Simulation summary

yttrium rhodium selenide (Y4RhSe2) (No. 63) was studied in r²SCAN+rVV10, where its saturation magnetization equals 0.019 T and its spin polarization ratio at the Fermi level equals 19 %.